| formula | theory | interface energy [J/m²] |
|---|---|---|
| Ti3Cu4 on a diamond (100) substrate | r2SCAN | 2.83 |
| BaGe on a Si (100) substrate | r2SCAN | 0.30 |
| TiPdGe on a ZnO (10-10) substrate | r2SCAN | 0.07 |
| Ca2In on a Cd2SeTe (001) substrate | r2SCAN | -2.55 |